Compound  Space group  Method  Calculated band gap [eV]  experiment
orthorhombic S4 Te1 Zr1  Pmn21, No. 31  HSE06 hybrid DFT  1.65  -
rhombohedral Br3 Cl3 Li8 O1  R-3m, No. 166  r2SCAN meta-GGA  4.90  -
rhombohedral Co1 Ga1 Se8 V3  R3m, No. 160  HSE06 hybrid DFT  1.26  -
monoclinic Ba3 Ga10 Ge1 O20  C2/m, No. 12  HSE06 hybrid DFT  4.71  -
C6H12N2O5S  P-1  HSE06 hybrid DFT  4.43  -
tetragonal Cl6 Pb1 Sr2  P42/mnm, No. 136  r²SCAN+rVV10  4.98  -
Hf2FeCu  Fm-3m  r2SCAN meta-GGA  0.00  -
cubic Cu1 Ga1 Ir1 Ti1  F-43m, No. 216  r2SCAN meta-GGA  0.00  -
orthorhombic Ge1 Ru1 Se1  Pmn21, No. 31  HSE06 hybrid DFT  1.15  -
monoclinic K1 Nb1 O6 Y2  C2/m, No. 12  r2SCAN meta-GGA  4.23  -
tetragonal Cr1 H1 La1 N2  P4/mmm, No. 123  HSE06 hybrid DFT  0.00  -
trechmannite AgAsS2  -  HSE06 hybrid DFT  2.34  AgAsS2 (phase not stated): band gap = 2.11 eV (295 K, indirect, polarization parallel to crystal axis, indirect absorption edge)